A silicon-on-antimony substitution in ordered In$_{0.5}$Ga$_{0.5}$As$_{0.75}$Sb$_{0.25}$ (space group Fmm2, orthorhombic) (1 out of 4) was studied in r2SCAN, where its energy of substitution equals 1.12 eV.
A lead-on-indium substitution in InGa$_2$ (space group Fd$\bar{3}$m, cubic) (1 out of 8) was studied in AM05 (remark: doubtful: it includes the strain energy of another functional's geometry), where its energy of substitution equals 0.03 eV.
A beryllium-on-aluminum substitution in Cr3Si-type Nb$_3$Al (1 out of 8) was studied in PBEsol, where its energy of substitution equals 1.23 eV.
Within PET-MAD-S 1.6 (machine-learned potential), a sulfur-on-selenium substitution (site 2 of 2) in ordered Sn$_3$SbTe$_{0.5}$Se$_{1.5}$ (space group P$\bar{1}$, triclinic) (1 out of 9) is found to have an energy of substitution of 0.01 eV.